Simulation summary

Li2IrGa in F-43m, no. 216 was studied in r²SCAN + Boltzmann transport with electron-phonon scattering (remark: this method missed its lab check), where its resistivity due to electron-phonon scattering at 295 K equals 6.79 micro-ohm cm and its electron mean free path at 295 K, ρλ/ρph equals 15.0 nm.

Within r²SCAN + Boltzmann transport with electron-phonon scattering, RuB2 in Pmmn (axes a < c < b) (remark: this method missed its lab check) is found to have an a-axis phonon-limited resistivity at 295 K of 27.4 micro-ohm cm, a phonon-limited electrical resistivity along b at 295 K of 23.4 micro-ohm cm, a ρph along the c axis at 295 K of 39.4 micro-ohm cm, a phonon-limited resistivity 3/Tr(σ) at 295 K of 28.7 micro-ohm cm and an electron mean free path at 295 K, ρλ/ρph of 7.17 nm.

Within RPBE + Boltzmann transport, beta-WB in Cmcm (remark: the same calculation in r2SCAN missed its lab check) is found to have an a-axis phonon-limited resistivity at 295 K of 18.2 micro-ohm cm, a phonon-limited electrical resistivity along b at 295 K of 13.8 micro-ohm cm, a ρph along the c axis at 295 K of 12.9 micro-ohm cm and an average electrical resistivity over crystal directions at 295 K, phonon scattering only of 14.7 micro-ohm cm.

Heusler LiIrGa2 was studied in PBEsol + Boltzmann transport with electron-phonon scattering (remark: the same calculation in r2SCAN missed its lab check), where its resistivity due to electron-phonon scattering at 295 K equals 16.7 micro-ohm cm and its electron mean free path at 295 K, ρλ/ρph equals 4.84 nm.